Simulation summary

Crystal & System & Functional & Remark & In 3d core-level binding energy shift relative to the In average in the defect-free film [eV] \\
\hline
non-crystalline InGaZnO₄ & In atom (neighbours O at 2.04, 2.04, 2.12 and 2.15 Å; nearest metal Ga at 2.94 Å; 2.48 Å from the defect) at an O vacancy (charge +2; the missing O was bonded to 2 In and 2 Zn; nearest metals Zn at 2.0 Å, In at 2.2 Å, In at 2.5 Å, Zn at 2.6 Å and Ga at 3.1 Å) & HSE06 ΔSCF on r²SCAN geometries & not checked against measurements; a learned potential made the glass; includes a lasting rearrangement of the glass; without the cell's charged background, about 0.2 eV higher per unit of positive charge & 0.90 \\